At the RPBE on r2SCAN+rVV10 geometries level, a shorted capacitor of wurtzite Al0.67Sc0.33N (0001) between Mo(110) electrodes (8 cation planes thick, ordered alloy with zigzag chains of the rarer cation, bcc Mo strained to fit the film, single domain, with 1/3 F added for each outermost cation at its top interface, polarized toward the top interface) (remark: the same calculation in HSE06 missed its lab check) shows an electron SBH at the interface on the tail side of the polarization vector of 0.87 eV, an n-type Schottky barrier with polarisation pointing towards the interface of 1.22 eV, a Schottky barrier for holes Φ_Bp (P away from the contact) of 2.11 eV and a hole barrier height for polarization directed toward the interface of 1.76 eV. According to PBEsol with a finer k-mesh on r2SCAN+rVV10 geometries, a shorted capacitor of polar (Pca21) Hf0.5Zr0.5O2 (001) between Ti-ended TiN(111) electrodes (8 cation planes thick, ordered alloy, rock-salt TiN strained to fit the film, abrupt single-domain model, polarization counted from cubic fluorite, with 1 O added for each outermost cation at its top interface, polarized away from the top interface) (remark: the same calculation in HSE06 missed its lab check; the film became distorted at an interface) has an n-type Schottky barrier with polarisation pointing towards the interface of 0.28 eV. According to TASK on r2SCAN+rVV10 geometries, an MFM capacitor at V = 0 (film: Pca21 Hf0.5Zr0.5O2 (001), both electrodes: RuO2 (100) with O termination) (8 cation planes thick, ordered alloy, rutile RuO2 strained to fit the film, abrupt single-domain model, polarization counted from cubic fluorite, with 1/2 O added for each outermost cation at its top interface, polarized toward the top interface) (remark: the same calculation in HSE06 missed its lab check) has an electron SBH at the interface on the tail side of the polarization vector of 4.23 eV, an n-type Schottky barrier with polarisation pointing towards the interface of 4.71 eV, a Schottky barrier for holes Φ_Bp (P away from the contact) of 1.15 eV and a hole barrier height for polarization directed toward the interface of 0.67 eV. At the r2SCAN+rVV10 level, a HfO2(100) thin-film capacitor (tetragonal P42/nmc polymorph) with N-terminated TiN(111) electrodes at zero bias (short circuit) (8-cation-plane film at the polar phase's lattice, pseudocubic indices, 4-fold axis in-plane ∥ the polar phase's long axis, rock-salt TiN strained to fit the film, abrupt single-domain) (remark: the same calculation in HSE06 missed its lab check; an electrode reconstructed) shows an average electron Schottky barrier of the top and bottom interfaces of 1.88 eV and a mean Schottky barrier for holes at the two interfaces of 3.24 eV.